Formula  Case  Functional  Remark  Indium 3d5/2 core-electron binding energy relative to that of In bonded to 3 C in an isolated In(CH₃)₃ molecule [eV]
α-quartz SiO2(10-10) with 7.6 vicinal silanols per nm²  In atom (in C2H6In; bonded to 2 C, and to 2 O of the surface) of the adsorbed product of the step O-H* + InMe3 → O-InMe2* + CH4, coverage 0.76 per nm²  HSE06 ΔSCF on r2SCAN+rVV10 geometries  not checked against measurements; the product may have lower forms  0.14